DFT-PBEsol gives NbMn8Ni3 in P3m1 a volumetric mass density of 8.716 g/cc, a mean NN distance of 2.343 angstrom, a unit-cell parameter a of 4.578 angstrom, a lattice parameter c of 7.437 angstrom and an average Ni-site bond length (16 nearest neighbors) of 2.697 angstrom. DFT-HSE06 gives monoclinic CaGa$_{2}$SiO$_{6}$ in Cc, no. 9 a volumetric mass density of 4.474 g/cc, a mean NN distance of 1.801 angstrom, a unit-cell parameter a of 9.920 angstrom, a length of lattice vector b of 8.796 angstrom, a lattice parameter c of 5.379 angstrom and a cell angle beta (conventional cell) of 106.2 degrees.